Simulation summary

r²SCAN predicts that HfTi5N5 (Cm, no. 8) has a formation energy of -1.82 eV/atom.
r²SCAN gives orthorhombic MnCoGe a formation energy of -0.22 eV/atom.
r²SCAN gives TaAu3 (P4/nmm, no. 129) a formation energy of -0.07 eV/atom.
r²SCAN gives ZnTe (P63mc, no. 186) a formation energy of -0.57 eV/atom. In experiments on ZnTe (cubic, F-43m), the formation enthalpy is -120 kJ/mol.
HSEsol predicts that Cs2Te2 (Pbam) has a formation energy of -1.00 eV/atom.
r²SCAN predicts that Y3Ni2Cu9 (Immm, no. 71) has a formation energy of -0.19 eV/atom.
r²SCAN+rVV10 gives Mg3CdO4 (Pmn21) a formation energy of -2.47 eV/atom.
r²SCAN predicts that two-layer pseudowollastonite (CaSiO3) has a formation energy of -3.26 eV/atom. As measured, it has a formation enthalpy of -1578 kJ/mol (α, pseudowollastonite, 298 K).
r²SCAN gives BaInSn (P3m1) a formation energy of -0.67 eV/atom.
r²SCAN predicts that Ho3N2Se (P63/mmc) has a formation energy of -1.99 eV/atom.
r²SCAN gives OsO3 (Fd-3m) a formation energy of -0.96 eV/atom.
HSE06 predicts that Li3OCl (Pm-3m) has a formation energy of -1.89 eV/atom.